Compound  Space group  System  Theory  Remark  Result
α-quartz SiO2(10-10) with 7.6 vicinal silanols per nm², after replacing 0.8 OH per nm² by F  -  1.31 nm² cell  RPBE//r2SCAN+rVV10  -  shift of the vacuum level from the unmodified surface, relative to the potential deep in the slab 0.09 eV
monoclinic HfO₂  P2₁/c, #14  complex of a Sn substitutional on Hf and a Lu substitutional on Hf, in its lowest form at each charge  HSEsol  not checked against measurements  lowest principal value of the defect elastic dipole, q = -1, Fermi energy at the valence-band maximum (expansion positive) 3.4 eV; middle principal elastic dipole moment at charge -1, Fermi level at VBM (sign convention: positive expands the crystal) 7.0 eV; largest eigenvalue of the defect force-dipole tensor at charge -1, with the Fermi level at the valence band edge (positive when the defect expands the lattice) 13.4 eV